First-principles data

SrMg2Sb2 (10-11) [P-3m1]/Ca2Ge (100) [Pnma]; r2SCAN+rVV10; work of separation 1.02 J/m²; shortest distance across 2.73 Å; interface dipole 1.03 eV
LaBr3 (10-10) [P63/m]/BaTiO3 (210) [P4mm]; r2SCAN+rVV10; work of separation 0.932 J/m²; shortest distance across 2.25 Å; interface dipole 3.31 eV
Ag (100) [Fm-3m]/NaF (100) [Fm-3m]; r2SCAN+rVV10 (remark: this method failed a lab check: work of separation); work of separation 0.355 J/m²
I4/mmm Sr2TiO4(001) on Amm2 BaTiO3(100); r2SCAN+rVV10; work of separation 3.09 J/m²; shortest distance across 1.91 Å; interface dipole -2.80 eV